Task: estimate the harmonic transition-state theory on rev-vdW-DF2 result for the reaction Al(CH3)2Cl* → Al(CH3)Cl* + CH3* on Al-terminated γ-TiAl(110) precovered with 7.3 Br per nm² (1.37 nm² cell) (remark: this method missed its lab check on clean surfaces' barriers; the surface itself rearranges; the layer has a lower arrangement that the search missed; the barrier may be too high, as the path starts above the reactants' lowest state; may include a further rebuilding of the surface; may be too fast, as any rise to the separated fragments isn't counted).
Answer: log10 of the forward rate constant in s⁻¹ at 200 °C 2.3, log10 of the forward rate constant in s⁻¹ at 300 °C 3.8 and log10 of the forward rate constant in s⁻¹ at 400 °C 4.9

Q: What does harmonic transition-state theory on rev-vdW-DF2 give for Rh(CH2CHCH2)3(a) → Rh(CH2CHCH2)2(CH2CHCH)(a) + H(a) on the Rh(211) surface with a preadsorbed oxygen density of 7.9 atoms/nm² (1.78 nm² cell) (remark: this method missed its lab check on clean surfaces' barriers; may be too fast, as any rise to the separated fragments isn't counted)?
A: The log10 of the forward rate constant in s⁻¹ at 200 °C is 10.3, the log10 of the forward rate constant in s⁻¹ at 300 °C is 10.8, the log10 of the forward rate constant in s⁻¹ at 400 °C is 11.1 and the log₁₀ of the reaction probability per gas-surface collision at 300 °C, without blocking by the layer is 0.0.

Q: What does harmonic transition-state theory on r2SCAN+rVV10//rev-vdW-DF2 give for N2O* → N2* + O* on Cp-precovered Ru(0001) (1.9 Cp/nm²) (1.59 nm² cell) (remark: the same calculation in rev-vdW-DF2 missed its lab check on clean surfaces' barriers)?
A: The log10 of the forward rate constant in s⁻¹ at 200 °C is 11.5, the log10 of the forward rate constant in s⁻¹ at 300 °C is 11.8, the log10 of the forward rate constant in s⁻¹ at 400 °C is 12.0, the log10 of the reverse rate constant in s⁻¹ at 300 °C, per site at unit coverages is -13.2 and the log₁₀ of the reaction probability per gas-surface collision at 300 °C, without blocking by the layer is 0.0.

Task: estimate the harmonic transition-state theory on r2SCAN+rVV10//rev-vdW-DF2 result for the reaction MoH2Cp2* → MoH2(Cp)* + (Cp)* on Mo(321) precovered with 6.6 CO per nm² (1.67 nm² cell) (remark: the same calculation in rev-vdW-DF2 missed its lab check on clean surfaces' barriers; an adsorbate's ring lies on the surface, and has nearly left its metal; the barrier may be too high, as the path starts above the reactants' lowest state; may be too fast, as any rise to the separated fragments isn't counted).
Answer: log10 of the forward rate constant in s⁻¹ at 200 °C 7.9, log10 of the forward rate constant in s⁻¹ at 300 °C 8.7 and log10 of the forward rate constant in s⁻¹ at 400 °C 9.3

Q: What does harmonic transition-state theory on optB88-vdW//rev-vdW-DF2 give for CH3CH(CH2)CH3* dissociation to CH3C(CH2)CH3* + H* on the (110) face of Al-terminated D0₂₃ (ZrAl3-type) ZrAl3 (remark: the same calculation in rev-vdW-DF2 missed its lab check on barriers)?
A: The log10 of the forward rate constant in s⁻¹ at 200 °C is 3.6, the log10 of the forward rate constant in s⁻¹ at 300 °C is 5.2, the log10 of the forward rate constant in s⁻¹ at 400 °C is 6.3 and the log10 of the reverse rate constant in s⁻¹ at 300 °C, per site at unit coverages is 5.8.

Task: estimate the harmonic transition-state theory on RPBE//rev-vdW-DF2 result for the reaction HfCp(NH)Cl3* → HfCp(NH)Cl2* + Cl* on Hf/N-terminated HfN(100) (remark: the saddle has no imaginary mode on a rigid slab).
Answer: log10 of the forward rate constant in s⁻¹ at 200 °C 6.2, log10 of the forward rate constant in s⁻¹ at 300 °C 7.3, log10 of the forward rate constant in s⁻¹ at 400 °C 8.1 and log10 of the reverse rate constant in s⁻¹ at 300 °C, per site at unit coverages 8.7

Q: What does harmonic transition-state theory on r2SCAN+rVV10//rev-vdW-DF2 give for the surface reaction Ti(CH3)Cl3* + H* ⟶ TiCl3* + CH4* on the Si/Ti-terminated Ti5Si3(0001) slab (remark: the same calculation in rev-vdW-DF2 missed its lab check on barriers; run without spin, with rev-vdW-DF2's change with spin added; the program warned about an electronic state; a much lower path may exist)?
A: The common logarithm of the rate constant of the forward reaction in s⁻¹ per site, at 200 °C and unit coverages is -9.1, the common logarithm of the rate constant of the forward reaction in s⁻¹ per site, at 300 °C and unit coverages is -5.2, the common logarithm of the rate constant of the forward reaction in s⁻¹ per site, at 400 °C and unit coverages is -2.5 and the log10 of the reverse rate constant in s⁻¹ at 300 °C, per site at unit coverages is -6.9.

Task: estimate the harmonic transition-state theory on optB88-vdW//rev-vdW-DF2 result for the reaction SiH3N(CH3)2* → N(CH3)2* + SiH3* on Si-terminated Mo3Si(110) precovered with 16.3 O per nm² (1.35 nm² cell) (remark: the same calculation in rev-vdW-DF2 missed its lab check on clean surfaces' barriers; the surface itself rearranges; the layer rearranges into a lower form than its reference; it may split as it lands; the barrier may be too high, as the path starts above the reactants' lowest state; counts from the reactant's rearranged layer; the top may be too high, as its layer is in a higher form than the reactant's; the search may have missed a lower arrangement of the layer; may include a further rebuilding of the surface; may be too fast, as any rise to the separated fragments isn't counted).
Answer: log10 of the forward rate constant in s⁻¹ at 200 °C -13.2, log10 of the forward rate constant in s⁻¹ at 300 °C -8.7 and log10 of the forward rate constant in s⁻¹ at 400 °C -5.5

Task: estimate the harmonic transition-state theory on RPBE//rev-vdW-DF2 result for SiH2I2* → SiHI2* + H* on the Si-terminated NiSi2(111) surface with 5.2 CH2CHCH2/nm² preadsorbed (1.15 nm² cell) (remark: the surface itself rearranges; the layer has a lower arrangement that the search missed; the search may have missed a lower arrangement of the layer; the barrier may be too low, as DFT didn't follow the whole path; the reactant is unbound in this method, so this means little).
Answer: log10 of the forward rate constant in s⁻¹ at 200 °C -3.1, log10 of the forward rate constant in s⁻¹ at 300 °C -0.3 and log10 of the forward rate constant in s⁻¹ at 400 °C 1.7

Task: estimate the harmonic transition-state theory on rev-vdW-DF2 result for SiClI3* → SiClI2* + I* on Co/Si-terminated CoSi2(110) (remark: this method missed its lab check on barriers).
Answer: log10 of the forward rate constant in s⁻¹ at 200 °C 12.3, log10 of the forward rate constant in s⁻¹ at 300 °C 12.4, log10 of the forward rate constant in s⁻¹ at 400 °C 12.5, log10 of the reverse rate constant in s⁻¹ at 300 °C, per site at unit coverages -1.0 and log10 of the reactive sticking coefficient at 300 °C 0.0

Task: estimate the harmonic transition-state theory on RPBE//rev-vdW-DF2 result for CCCCC(ads) → CCC(ads) + C2(ads) on η2-phase CuAl(001), Al/Cu-terminated, Miller indices referred to axes b < c < a (remark: the barrier may be far too high, as the path may not begin at the reactant's lowest pose).
Answer: log10 of the forward rate constant in s⁻¹ at 200 °C -7.6, log10 of the forward rate constant in s⁻¹ at 300 °C -4.0, log10 of the forward rate constant in s⁻¹ at 400 °C -1.5 and log10 of the reverse rate constant in s⁻¹ at 300 °C, per site at unit coverages 7.4

Q: What does harmonic transition-state theory on r2SCAN+rVV10//rev-vdW-DF2 give for the reaction Ti(CH3)2Cp2* → Ti(CH2)(CH3)Cp2* + H* on Si-terminated C54-TiSi2(111) precovered with 2.8 (Cp) per nm² (1.82 nm² cell) (remark: the same calculation in rev-vdW-DF2 missed its lab check on clean surfaces' barriers; the layer rearranges into a higher form than its reference, and a lower one may exist; may be too fast, as any rise to the separated fragments isn't counted)?
A: The log10 of the forward rate constant in s⁻¹ at 200 °C is 0.6, the log10 of the forward rate constant in s⁻¹ at 300 °C is 2.5 and the log10 of the forward rate constant in s⁻¹ at 400 °C is 3.8.

Task: estimate the harmonic transition-state theory on r2SCAN+rVV10//rev-vdW-DF2 result for the fragmentation of adsorbed MoI4 into adsorbed MoI3 and one iodine adatom on the Si-terminated (112) face of tetragonal MoSi2 with silicon predeposited at an areal density of 16.9 atoms/nm² (1.24 nm² cell) (remark: the same calculation in rev-vdW-DF2 missed its lab check on clean surfaces' barriers; the surface itself rearranges; the layer rearranges into a lower form than its reference; the layer has a lower arrangement that the search missed; counts from the reactant's rearranged layer; may be too fast, as any rise to the separated fragments isn't counted).
Answer: log10 of the forward rate constant in s⁻¹ at 200 °C 9.9, log10 of the forward rate constant in s⁻¹ at 300 °C 10.4 and log10 of the forward rate constant in s⁻¹ at 400 °C 10.7

Q: What does harmonic transition-state theory on rev-vdW-DF2 give for CH3N(CH3)NH(ads) → CH3N(CH2)NH(ads) + H(ads) on the Pt(111) surface (remark: this method missed its lab check on barriers; the barrier may be too low, as DFT didn't follow the whole path)?
A: The log10 of the forward rate constant in s⁻¹ at 200 °C is 5.7, the log10 of the forward rate constant in s⁻¹ at 300 °C is 7.3, the log10 of the forward rate constant in s⁻¹ at 400 °C is 8.5 and the log10 of the reverse rate constant in s⁻¹ at 300 °C, per site at unit coverages is 6.4.

Q: What does harmonic transition-state theory on RPBE//rev-vdW-DF2 give for the reaction SiH2Cl2* → SiH2Cl* + Cl* on Si-terminated tetragonal WSi2(112) precovered with 8.0 Cl per nm² (1.24 nm² cell) (remark: the surface itself rearranges; the layer rearranges into a lower form than its reference; the layer has a lower arrangement that the search missed; the barrier may be too high, as the path starts above the reactants' lowest state; counts from the reactant's rearranged layer; the top may be too high, as its layer is in a higher form than the reactant's; may include a further rebuilding of the surface; the reactant is unbound in this method, so this means little)?
A: The log10 of the forward rate constant in s⁻¹ at 200 °C is -20.8, the log10 of the forward rate constant in s⁻¹ at 300 °C is -15.0 and the log10 of the forward rate constant in s⁻¹ at 400 °C is -11.0.

Q: What does harmonic transition-state theory on RPBE//rev-vdW-DF2 give for SiH3CH3* → SiH2CH3* + H* on the Ni/Si-terminated NiSi(010) surface (lattice parameters b < a < c) (remark: the barrier may be too low, as DFT didn't follow the whole path)?
A: The log10 of the forward rate constant in s⁻¹ at 200 °C is 12.0, the log10 of the forward rate constant in s⁻¹ at 300 °C is 12.2, the log10 of the forward rate constant in s⁻¹ at 400 °C is 12.4 and the log10 of the reactive sticking coefficient at 300 °C is -3.0.

Q: What does harmonic transition-state theory on r2SCAN+rVV10//rev-vdW-DF2 give for the reaction Ir(CH2CHCH2)(CO)3* + H* → Ir(CO)3* + CH3CHCH2* on Ir(211) precovered with 5.5 H per nm² (1.82 nm² cell) (remark: the same calculation in rev-vdW-DF2 missed its lab check on clean surfaces' barriers; an adsorbed state may be short-lived; it may split as it lands; only an estimate, as no saddle converged; may be too fast, as any rise to the separated fragments isn't counted)?
A: The common logarithm of the rate constant of the forward reaction in s⁻¹ per site, at 200 °C and unit coverages is 5.7, the common logarithm of the rate constant of the forward reaction in s⁻¹ per site, at 300 °C and unit coverages is 6.9 and the common logarithm of the rate constant of the forward reaction in s⁻¹ per site, at 400 °C and unit coverages is 7.7.

Q: What does harmonic transition-state theory on optB88-vdW//rev-vdW-DF2 give for the reaction CH3N(CH)CH2* → CH3N(CH)CH* + H* on Al/Ru-terminated RuAl(110) (remark: the same calculation in rev-vdW-DF2 missed its lab check on barriers)?
A: The log10 of the forward rate constant in s⁻¹ at 200 °C is 9.8, the log10 of the forward rate constant in s⁻¹ at 300 °C is 10.3, the log10 of the forward rate constant in s⁻¹ at 400 °C is 10.6 and the log10 of the reverse rate constant in s⁻¹ at 300 °C, per site at unit coverages is 6.7.

Task: estimate the harmonic transition-state theory on rev-vdW-DF2 result for the reaction AlH(N(CH3)2)2* → AlH(N(CH3)2)* + N(CH3)2* on Al/Cu-terminated θ-CuAl2(101) (remark: this method missed its lab check on barriers).
Answer: log10 of the forward rate constant in s⁻¹ at 200 °C 8.4, log10 of the forward rate constant in s⁻¹ at 300 °C 9.4, log10 of the forward rate constant in s⁻¹ at 400 °C 10.1, log10 of the reverse rate constant in s⁻¹ at 300 °C, per site at unit coverages 9.6 and log10 of the reactive sticking coefficient at 300 °C 0.0

Q: What does harmonic transition-state theory on r2SCAN+rVV10//rev-vdW-DF2 give for the dissociation of adsorbed AlH(CH3)2 into adsorbed AlH(CH3) and CH3 on the Al-terminated Al3Ta(110) surface precovered with 17.2 aluminum atoms per nm² (1.4 nm² cell) (remark: the same calculation in rev-vdW-DF2 missed its lab check on clean surfaces' barriers; the barrier may be too high, as the path starts above the reactants' lowest state)?
A: The log10 of the forward rate constant in s⁻¹ at 200 °C is 8.3, the log10 of the forward rate constant in s⁻¹ at 300 °C is 9.0, the log10 of the forward rate constant in s⁻¹ at 400 °C is 9.4 and the log10 of the reactive sticking coefficient at 300 °C is 0.0.

Q: What does harmonic transition-state theory on RPBE//rev-vdW-DF2 give for Ni(PF3)2* → Ni(PF3)* + PF3* on Ni-terminated δ-Ni2Si(100) (b < a < c) (remark: no saddle, as the path falls straight to the products)?
A: The log10 of the forward rate constant in s⁻¹ at 200 °C is 11.4, the log10 of the forward rate constant in s⁻¹ at 300 °C is 11.5, the log10 of the forward rate constant in s⁻¹ at 400 °C is 11.6 and the log10 of the reverse rate constant in s⁻¹ at 300 °C, per site at unit coverages is 1.4.

Q: What does harmonic transition-state theory on optB88-vdW//rev-vdW-DF2 give for the reaction Al(N(CH3)2)(EtCp)* → Al(EtCp)* + N(CH3)2* on Al/Co-terminated CoAl(110) (remark: the same calculation in rev-vdW-DF2 missed its lab check on barriers; an adsorbate's ring lies on the surface, and has nearly left its metal)?
A: The log10 of the forward rate constant in s⁻¹ at 200 °C is 5.2, the log10 of the forward rate constant in s⁻¹ at 300 °C is 6.6 and the log10 of the forward rate constant in s⁻¹ at 400 °C is 7.7.

Q: What does harmonic transition-state theory on r2SCAN+rVV10//rev-vdW-DF2 give for the surface reaction AlCl2* + NiCl2* ⟶ AlCl3* + NiCl* on the Al-terminated NiAl(100) slab (remark: the same calculation in rev-vdW-DF2 missed its lab check on barriers; the saddle has no imaginary mode on a rigid slab; the saddle is only one stage's, and another may be higher; DFT didn't follow the whole path)?
A: The common logarithm of the rate constant of the forward reaction in s⁻¹ per site, at 200 °C and unit coverages is 9.9, the common logarithm of the rate constant of the forward reaction in s⁻¹ per site, at 300 °C and unit coverages is 10.4, the common logarithm of the rate constant of the forward reaction in s⁻¹ per site, at 400 °C and unit coverages is 10.7 and the log10 of the reverse rate constant in s⁻¹ at 300 °C, per site at unit coverages is 9.7.

Q: What does harmonic transition-state theory on rev-vdW-DF2 give for the decomposition of adsorbed BH2OCH(CH2N(CH3)2)(CH3) to adsorbed 1-dimethylamino-2-propoxide and adsorbed BH2 on Ni(111) (dmap: 1-dimethylamino-2-propoxide) (remark: this method missed its lab check on barriers; a lower, chelated state may have been missed)?
A: The log10 of the forward rate constant in s⁻¹ at 200 °C is 1.3, the log10 of the forward rate constant in s⁻¹ at 300 °C is 3.4 and the log10 of the forward rate constant in s⁻¹ at 400 °C is 4.8.